When 4H-ZnS (space group P63mc) (-1.5% biaxial strain in the (0001) plane) is calculated with Stillinger-Weber (force field), the strain energy E_s is 3.443 meV per atom and the mean in-plane stress σ_∥ (positive = tensile) is -2.063 GPa.
We ran GW (G₀W₀@PBE) on half-Heusler HfPdSn (space group F-43m) and found that its calculated minimum vertical band gap is 1.863 eV.